Computed values

1. LaInSe3 (space group P4mm): r²SCAN+rVV10 calculated band-gap energy 0.0 eV
2. WNbSrTe5 (space group P21/m): r2SCAN meta-GGA formation energy from the elements -0.7 eV per atom
3. SnZrS3 (space group Pnma): r²SCAN+rVV10 rigidity modulus 21 GPa, modulus of elasticity 51 GPa
4. ordered Sn0.5Ge0.5O2 (space group I41/amd): r²SCAN+rVV10 formation energy from the elements -1.8 eV per atom